W$_4$C$_3$ (I4/mmm); r²SCAN; enthalpy of formation: 0.1 eV atom⁻¹
Pt$_3$Cd (Pm$\bar{3}$m), using the Pt$_3$In cell parameters; r2SCAN+rVV10; electronic density of states near the Fermi level (within about 0.2 eV): 0.890 states/eV per atom; avg. Fermi velocity v$_F$: 4.477 10⁵ m/s